{"compound": "SrBi2Nb2O9", "space_group": "Cmc21", "system": "O vacancy, site 4a at 0 0.3 0.46, in the growth that favours it most", "method": "r²SCAN with HSE06 band edges", "remark": "further charges may be stable", "formation energy at the VBM for charge state +1 [eV]": -0.69}
{"compound": "wolframite-type InVO4", "space_group": "P2/c", "system": "Co on In's site, in the growth that favours it most", "method": "r²SCAN with HSE06 band edges", "remark": "further charges may be stable", "formation energy at the VBM for charge state +4 [eV]": -0.87, "formation energy at the VBM for charge state +3 [eV]": -1.78, "formation energy at the VBM for charge state +2 [eV]": -0.97}